First-principles data

[r2SCAN+rVV10] amorphous SiO2 with 4.1 OH per nm², band of the antisymmetric deformation of CH3 bonded to N (3 modes per cell) at the reacting site before the step O-H* + (O)2Hf(C5H5)(NMe2)* → (O)3Hf(C5H5)* + HNMe2 (earlier: HfCp(NMe2)3 binds at O-H and loses NMe2 as HNMe2, then the grafted group loses NMe2 as HNMe2 to another O-H), 1.5 nm² cell (remark: not checked against measurements; one small patch, and a learned potential made the glass): infrared intensity (per cell, field normal to the surface) = 13 km/mol